DFT results

isolated Ge adatom on F-covered Si(111) (F bound 1:1 to the top-layer Si atoms) by r2SCAN+rVV10 (remark: a lower site may have been missed; an idealized termination) -> minimum adatom–F distance at the TS of the lowest-barrier hop 2.18 angstrom, height h at the TS of the most favorable hop, above the top atom of the clean surface 0.78 angstrom, magnitude of the adatom's Hirshfeld magnetic moment (spin only) at the easiest hop's transition state 1.27 μ_B
wurtzite GaN (P63mc), O on N's site next to S on N's site, net spin 1 μB at charge +1 and 0 μB at charge 0 by HSE06 + one-dimensional multiphonon theory (remark: one charge is never the lowest (negative U); the pair isn't bound at some charges; one vibration describes it poorly; such values missed their lab check badly, and real capture can be far faster) -> direct multiphonon hole capture cross-section at 300 K, charge state 0 3.9e-23 cm², direct multiphonon hole capture cross-section at 150 K, charge state 0 2.3e-24 cm², direct multiphonon hole capture cross-section at 450 K, charge state 0 5.6e-22 cm², direct multiphonon hole capture coefficient at 300 K for the defect in charge state 0 3.9e-16 cm³/s, E_a(σ_p) near 300 K, q = 0 before capture 0.15 eV
alpha-quartz SiO₂ (P3₂21, no. 154), Hᵢ-Vac_{Si} pair, lowest-energy configuration for each charge state by HSEsol (remark: depends on the cell's size; not checked against measurements) -> dε(+1/0)/dP, referenced to the VBM 57 meV/GPa, d(E_C − E_T)/dp, +1/0 level 47 meV/GPa
(0001) surface of β-Si₃N₄ with NH₂ and NH coverages of 6.0 and 6.0 nm⁻², C atom (in C4H13N2Si; bonded to 3 H and C; one of 2 alike) of the adsorbed product of the step N-SiH2(NEt2)* + NH2 → N-SiH(NH2)(NEt2)* + H (earlier: SiH2(NEt2)2 binds at N-H and loses NEt2 as HNEt2), coverage = 0.67/nm2 by r2SCAN ΔSCF on r2SCAN+rVV10 geometries (remark: its lab check passed, but had no case like this; the product may have lower forms) -> C 1s binding energy (referenced to the vacuum level of the adsorbate-free surface, calibrated to one measured line) 289.25 eV